Computed values

monoclinic PbBeSiO4 in #8 by r²SCAN shifted to the HSE06 gap → refractive index at long wavelengths 1.87, electronic permittivity 3.51, refractive index at 589 nm 1.91, birefringence at long wavelengths 0.030, birefringence at 589 nm 0.036, Abbe number 35